Calculated properties

CsCl-type InRh (space group Pm-3m), Sn<sub>In</sub>, site fraction 1/16 / vdW-DF-cx (remark: doubtful: it includes the strain energy of another functional's geometry) / substitution energy: 0.03 eV
PtPdTe4, (110) film, about 12 Å thick (on the ordered crystal's own axes), with Se for the outermost Te / hybrid DFT (HSE06) / E<sub>vac</sub> − E<sub>F</sub>: 4.95 eV
Bi<sub>2</sub>Ca<sub>2</sub>O<sub>7</sub> (space group Imma), Mo<sub>Bi</sub> (site 2 of 2), site fraction 1/8 / DFT (LDA) (remark: doubtful: it includes the strain energy of another functional's geometry) / substitution energy: -5.60 eV
ordered Sn<sub>0.5</sub>Ge<sub>0.5</sub>Te (space group Fdd2) / hybrid DFT (HSE06) / theoretical maximum gap around the Fermi energy: 0.625 eV / theoretical gap between the highest occupied and lowest unoccupied levels: 0.625 eV
Ag<sub>3</sub>RhMg<sub>4</sub> (space group P4/mmm) / hybrid DFT (HSE06) / cell volume per atom: 17.4 Å³/atom
Mg<sub>2</sub>GeO<sub>4</sub> (space group Pbam), (010)-oriented surface, d<sub>slab</sub> = 9.0 Å / DFT (PBEsol) / E<sub>vac</sub> − E<sub>VBM</sub>: 6.48 eV
ordered PtS<sub>0.5</sub>Se<sub>1.5</sub>, free-standing 2D crystal / EV93 (remark: doubtful) / E<sub>vac</sub> − E<sub>VBM</sub>: 5.60 eV
In<sub>3</sub>Hf<sub>2</sub>Mg (space group P4/mmm), Hg<sub>In</sub> (next to 4 Hf, 4 In and 4 Mg), Hg doping level: 16.7% / MS1 / electronic density of states near the Fermi level (within about 0.4 eV): 0.506 states/eV per atom
Sn<sub>5</sub>TeSe<sub>5</sub> (space group P-1), Se<sub>Sn</sub><sup>0</sup> (site 1 of 3), 33-atom cell, μ<sub>i</sub> = μ<sub>i</sub>(pure element) / DFT (r2SCAN) / E<sub>form</sub>: 1.09 eV
BiCaSbO<sub>4</sub> (space group Cm) / DFT (r2SCAN) / formation energy per atom: -1.91 eV per atom
ordered Cd<sub>0.25</sub>Hg<sub>0.5</sub>Zn<sub>0.25</sub>S (space group I-42m), (100)-oriented surface, d<sub>slab</sub> = 5.7 Å / hybrid DFT (HSE06) / γ<sub>surf</sub>: 0.69 J/m²
FeRhPdZn (space group F-43m), (110) surface, 6.3 Å film / r²SCAN+rVV10 / electronic density of states near the Fermi level (within about 0.2 eV): 0.506 states/eV per atom / near-E<sub>F</sub> spin polarization: -46.83 % / maximum local spin moment: 3.500 μB
TiSi<sub>4</sub>TaC<sub>6</sub> (space group P3m1) / MS0 / electronic density of states near the Fermi level (within about 0.4 eV): 0.172 states/eV per atom
OsFrF<sub>6</sub> (space group R-3) / DFT (PBEsol) / formation energy per atom: -2.16 eV per atom
ScZn2 (space group P63/mmc), Cd substituting for Zn (6-fold site), 1 in 24 / SevenNet-l3i5 (machine-learned potential) / substitution energy: 0.38 eV
HfZr3Ti2N4 (space group Cm) / DFT (r2SCAN) / theoretical energy gap: 0.00 eV